DFT results

compound, system, functional, remark, isotropic ⁸⁷Sr hyperfine coupling constant [MHz], axial part (A∥ − A_iso)/2 of the ⁸⁷Sr hyperfine interaction [MHz]
ferroelectric orthorhombic HfO2, "Sr replacing Hf neighboring an O-site vacancy (Sr_Hf–V_O), charge +1, spin 1/2, on the O site with 3 Hf at a mean 2.10 Å, about C1 symmetry, nucleus: Sr with 7 O at 2.30 to 2.72 Å, part of the defect, 2.67 Å from the atom with the most spin", DD-PBE0 on HSE06 geometries, this charge is never the stable one; the electron may be partly the host's own; the isotropic part lacks core polarization, -1.54, -1.63